Calculated properties

Li2CrF6 (space group P42/mnm), neutral F vacancy (site 1 of 2), 36-atom cell by LDA+U => net spin moment of the cell 9 μB, largest spin moment on one atom 2.603 μB